First-principles data

Crystal  Symmetry  System  Method  Remark  Theoretical widest gap near the Fermi level [eV]  Theoretical gap between filled and empty levels [eV]
Cu2Ga2Se3Te  C2  zinc-for-gallium substitution, 1 out of 8  r2SCAN meta-GGA  -  0.661  0.000
RbCrCl3  C2/c  -  r2SCAN+rVV10  not the ground state  1.164  1.164
CaTiF5  C2/c  -  r2SCAN+rVV10  -  4.928  0.982
InGa6AlN8  P3m1  neutral nitrogen vacancy (site 3 of 8), simulation box of 48 atoms  r2SCAN+D3(BJ)-ATM  -  1.136  0.000